Q: What does HSE06 give for Ti on Hf's site next to a vacancy of Hf in HfO2 (Pca21) (remark: Ti_Hf–v_Hf(-4) may not be converged; Ti_Hf–v_Hf can rearrange into a lower defect; v_Hf(-4) may not be converged; v_Hf can rearrange into a lower defect)?
A: The association energy (positive means attraction) for (Ti$_{Hf}$–v$_{Hf}$)$^{4-}$ formed from Ti$_{Hf}^{0}$ + v$_{Hf}^{4-}$ is 0.55 eV.